We ran Boltzmann equation in the hybrid HSE06, with Na's mass set to 6.9 on ilmenite-type NaNbO₃ in R3̄, rhombohedral (temperature: 300, mass of: Na, mass: 6.9) and found that its average lattice thermal conductivity at 300 K from the Boltzmann transport equation (HSE06, mass of one element changed) is 5.56 W/(m·K), its largest principal value of the HSE06 BTE lattice thermal conductivity tensor at 300 K after mass substitution on one element is 6.98 W/(m·K), its smallest principal value of the HSE06 BTE lattice thermal conductivity tensor at 300 K with the mass of one element artificially altered is 2.74 W/(m·K), its κph along the most conductive direction divided by κph along the least conductive at 300 K (Peierls–Boltzmann equation, HSE06, one element's mass artificially changed) is 2.55, its mean lattice thermal conductivity κl at 300 K from HSE06 Boltzmann transport, with all elements monoisotopic and one assigned a different mass is 5.57 W/(m·K) and its mean relative phonon linewidth at 300 K (BTE, HSE06, one element's mass changed) is 2.75 %.

We ran Boltzmann equation in the hybrid HSE06, with O's mass set to 4 on grattarolaite (Fe₃O₃(PO₄)) in R3m, rhombohedral (temperature: 300, mass of: O, mass: 4.0) (remark: without scattering by spins) and found that its average lattice thermal conductivity at 300 K from the Boltzmann transport equation (HSE06, mass of one element changed) is 9.70 W/(m·K), its largest principal value of the HSE06 BTE lattice thermal conductivity tensor at 300 K after mass substitution on one element is 9.79 W/(m·K), its smallest principal value of the HSE06 BTE lattice thermal conductivity tensor at 300 K with the mass of one element artificially altered is 9.51 W/(m·K), its κph along the most conductive direction divided by κph along the least conductive at 300 K (Peierls–Boltzmann equation, HSE06, one element's mass artificially changed) is 1.03, its mean lattice thermal conductivity κl at 300 K from HSE06 Boltzmann transport, with all elements monoisotopic and one assigned a different mass is 9.73 W/(m·K) and its a-axis lattice thermal conductivity at 300 K (BTE, HSE06, atomic mass of one element modified) is 9.79 W/(m·K).

We ran Boltzmann equation in the hybrid HSE06, with Hg's mass set to 65.4 on MgHgZn₂S₄ in I4̄2m, tetragonal (temperature: 300, mass of: Hg, mass: 65.4) and found that its average lattice thermal conductivity at 300 K from the Boltzmann transport equation (HSE06, mass of one element changed) is 7.51 W/(m·K), its largest principal value of the HSE06 BTE lattice thermal conductivity tensor at 300 K after mass substitution on one element is 7.88 W/(m·K), its smallest principal value of the HSE06 BTE lattice thermal conductivity tensor at 300 K with the mass of one element artificially altered is 6.77 W/(m·K), its κph along the most conductive direction divided by κph along the least conductive at 300 K (Peierls–Boltzmann equation, HSE06, one element's mass artificially changed) is 1.16, its mean lattice thermal conductivity κl at 300 K from HSE06 Boltzmann transport, with all elements monoisotopic and one assigned a different mass is 7.62 W/(m·K) and its mean relative phonon linewidth at 300 K (BTE, HSE06, one element's mass changed) is 2.10 %.

We ran Boltzmann equation in the hybrid HSE06, with Ti's mass set to 65.4 on Zn₂TiON₂ in Cmc2₁, orthorhombic (temperature: 300, mass of: Ti, mass: 65.4) and found that its average lattice thermal conductivity at 300 K from the Boltzmann transport equation (HSE06, mass of one element changed) is 30.78 W/(m·K), its largest principal value of the HSE06 BTE lattice thermal conductivity tensor at 300 K after mass substitution on one element is 37.32 W/(m·K), its smallest principal value of the HSE06 BTE lattice thermal conductivity tensor at 300 K with the mass of one element artificially altered is 22.91 W/(m·K), its κph along the most conductive direction divided by κph along the least conductive at 300 K (Peierls–Boltzmann equation, HSE06, one element's mass artificially changed) is 1.63, its mean lattice thermal conductivity κl at 300 K from HSE06 Boltzmann transport, with all elements monoisotopic and one assigned a different mass is 32.66 W/(m·K) and its mean relative phonon linewidth at 300 K (BTE, HSE06, one element's mass changed) is 0.95 %.

When NiPdF₆ in R3̄, rhombohedral (temperature: 300, grain: 20, mass of: F, mass: 76.0) is calculated with Boltzmann equation in the hybrid HSE06, with F's mass set to 76 (remark: without scattering by spins), the average lattice thermal conductivity at 300 K from the Boltzmann transport equation (HSE06, mass of one element changed) is 4.82 W/(m·K), the largest principal value of the HSE06 BTE lattice thermal conductivity tensor at 300 K after mass substitution on one element is 6.00 W/(m·K), the smallest principal value of the HSE06 BTE lattice thermal conductivity tensor at 300 K with the mass of one element artificially altered is 4.23 W/(m·K), the κph along the most conductive direction divided by κph along the least conductive at 300 K (Peierls–Boltzmann equation, HSE06, one element's mass artificially changed) is 1.42, the mean lattice thermal conductivity κl at 300 K from HSE06 Boltzmann transport, with all elements monoisotopic and one assigned a different mass is 4.84 W/(m·K) and the a-axis lattice thermal conductivity at 300 K (BTE, HSE06, atomic mass of one element modified) is 4.23 W/(m·K).

When CdBeTe₂ in I4̄2d, tetragonal (temperature: 300, mass of: Cd, mass: 24.3) is calculated with Boltzmann equation in the hybrid HSE06, with Cd's mass set to 24.3, the average lattice thermal conductivity at 300 K from the Boltzmann transport equation (HSE06, mass of one element changed) is 14.45 W/(m·K), the largest principal value of the HSE06 BTE lattice thermal conductivity tensor at 300 K after mass substitution on one element is 15.20 W/(m·K), the smallest principal value of the HSE06 BTE lattice thermal conductivity tensor at 300 K with the mass of one element artificially altered is 12.94 W/(m·K), the κph along the most conductive direction divided by κph along the least conductive at 300 K (Peierls–Boltzmann equation, HSE06, one element's mass artificially changed) is 1.18, the mean lattice thermal conductivity κl at 300 K from HSE06 Boltzmann transport, with all elements monoisotopic and one assigned a different mass is 16.05 W/(m·K) and the mean relative phonon linewidth at 300 K (BTE, HSE06, one element's mass changed) is 0.60 %.

When corundum-type Mg₄Ta₂O₉ (temperature: 300, grain: 20, mass of: Ta, mass: 24.3) is calculated with Boltzmann equation in the hybrid HSE06, with Ta's mass set to 24.3, the average lattice thermal conductivity at 300 K from the Boltzmann transport equation (HSE06, mass of one element changed) is 9.53 W/(m·K), the largest principal value of the HSE06 BTE lattice thermal conductivity tensor at 300 K after mass substitution on one element is 9.71 W/(m·K), the smallest principal value of the HSE06 BTE lattice thermal conductivity tensor at 300 K with the mass of one element artificially altered is 9.44 W/(m·K), the κph along the most conductive direction divided by κph along the least conductive at 300 K (Peierls–Boltzmann equation, HSE06, one element's mass artificially changed) is 1.03, the mean lattice thermal conductivity κl at 300 K from HSE06 Boltzmann transport, with all elements monoisotopic and one assigned a different mass is 9.65 W/(m·K) and the mean relative phonon linewidth at 300 K (BTE, HSE06, one element's mass changed) is 1.45 %.

We ran Boltzmann equation in the hybrid HSE06, with In's mass set to 45 on Sc₄In₂O₉ in P3̄c1, trigonal (temperature: 300, mass of: In, mass: 45.0) and found that its average lattice thermal conductivity at 300 K from the Boltzmann transport equation (HSE06, mass of one element changed) is 13.50 W/(m·K), its largest principal value of the HSE06 BTE lattice thermal conductivity tensor at 300 K after mass substitution on one element is 13.64 W/(m·K), its smallest principal value of the HSE06 BTE lattice thermal conductivity tensor at 300 K with the mass of one element artificially altered is 13.44 W/(m·K), its κph along the most conductive direction divided by κph along the least conductive at 300 K (Peierls–Boltzmann equation, HSE06, one element's mass artificially changed) is 1.01, its mean lattice thermal conductivity κl at 300 K from HSE06 Boltzmann transport, with all elements monoisotopic and one assigned a different mass is 13.60 W/(m·K) and its mean relative phonon linewidth at 300 K (BTE, HSE06, one element's mass changed) is 1.50 %.

When Ca₄CdSe₅ in R3m, rhombohedral (temperature: 300, grain: 20, mass of: Cd, mass: 200.6) is calculated with Boltzmann equation in the hybrid HSE06, with Cd's mass set to 200.6, the average lattice thermal conductivity at 300 K from the Boltzmann transport equation (HSE06, mass of one element changed) is 2.98 W/(m·K), the largest principal value of the HSE06 BTE lattice thermal conductivity tensor at 300 K after mass substitution on one element is 3.80 W/(m·K), the smallest principal value of the HSE06 BTE lattice thermal conductivity tensor at 300 K with the mass of one element artificially altered is 1.35 W/(m·K), the κph along the most conductive direction divided by κph along the least conductive at 300 K (Peierls–Boltzmann equation, HSE06, one element's mass artificially changed) is 2.81, the mean lattice thermal conductivity κl at 300 K from HSE06 Boltzmann transport, with all elements monoisotopic and one assigned a different mass is 3.04 W/(m·K) and the mean relative phonon linewidth at 300 K (BTE, HSE06, one element's mass changed) is 1.96 %.

We ran Boltzmann equation in the hybrid HSE06, with Li's mass set to 63.5 on Li₂SiS₃ in Cmc2₁, orthorhombic (temperature: 300, mass of: Li, mass: 63.5) and found that its average lattice thermal conductivity at 300 K from the Boltzmann transport equation (HSE06, mass of one element changed) is 2.76 W/(m·K), its largest principal value of the HSE06 BTE lattice thermal conductivity tensor at 300 K after mass substitution on one element is 3.33 W/(m·K), its smallest principal value of the HSE06 BTE lattice thermal conductivity tensor at 300 K with the mass of one element artificially altered is 2.29 W/(m·K), its κph along the most conductive direction divided by κph along the least conductive at 300 K (Peierls–Boltzmann equation, HSE06, one element's mass artificially changed) is 1.45, its mean lattice thermal conductivity κl at 300 K from HSE06 Boltzmann transport, with all elements monoisotopic and one assigned a different mass is 2.81 W/(m·K) and its mean relative phonon linewidth at 300 K (BTE, HSE06, one element's mass changed) is 3.29 %.

We ran Boltzmann equation in the hybrid HSE06, with Sn's mass set to 28.1 on SnPN₃ in P2₁, monoclinic (temperature: 300, mass of: Sn, mass: 28.1) and found that its average lattice thermal conductivity at 300 K from the Boltzmann transport equation (HSE06, mass of one element changed) is 21.18 W/(m·K), its largest principal value of the HSE06 BTE lattice thermal conductivity tensor at 300 K after mass substitution on one element is 24.32 W/(m·K), its smallest principal value of the HSE06 BTE lattice thermal conductivity tensor at 300 K with the mass of one element artificially altered is 19.49 W/(m·K), its κph along the most conductive direction divided by κph along the least conductive at 300 K (Peierls–Boltzmann equation, HSE06, one element's mass artificially changed) is 1.25, its mean lattice thermal conductivity κl at 300 K from HSE06 Boltzmann transport, with all elements monoisotopic and one assigned a different mass is 21.27 W/(m·K) and its mean relative phonon linewidth at 300 K (BTE, HSE06, one element's mass changed) is 0.96 %.

We ran Boltzmann equation in the hybrid HSE06, with Al's mass set to 93 on monoclinic AlNbO₄ (temperature: 300, grain: 20, mass of: Al, mass: 93.0) and found that its average lattice thermal conductivity at 300 K from the Boltzmann transport equation (HSE06, mass of one element changed) is 14.37 W/(m·K), its largest principal value of the HSE06 BTE lattice thermal conductivity tensor at 300 K after mass substitution on one element is 16.73 W/(m·K), its smallest principal value of the HSE06 BTE lattice thermal conductivity tensor at 300 K with the mass of one element artificially altered is 12.33 W/(m·K), its κph along the most conductive direction divided by κph along the least conductive at 300 K (Peierls–Boltzmann equation, HSE06, one element's mass artificially changed) is 1.36, its mean lattice thermal conductivity κl at 300 K from HSE06 Boltzmann transport, with all elements monoisotopic and one assigned a different mass is 14.38 W/(m·K) and its mean relative phonon linewidth at 300 K (BTE, HSE06, one element's mass changed) is 1.39 %.